Simulation summary

rev-vdW-DF2 predicts that the reaction Ru(EtCp)(dmpd)* → Ru(EtCp)* + dmpd* on Ru(0001) precovered with 5.0 H per nm² (1.59 nm² cell, dmpd: 2,4-dimethylpentadienyl) (remark: the search may have missed a lower arrangement of the layer; DFT didn't follow the whole path) has a r(Ru···C) of the scissile bond in the transition structure of 2.16 angstrom, an imaginary frequency of the transition state (magnitude, rigid slab) of 146 1/cm, a q_Bader(ads) at the TS of 0.10 e and a zero-point energy contribution to the forward activation barrier of -0.10 eV.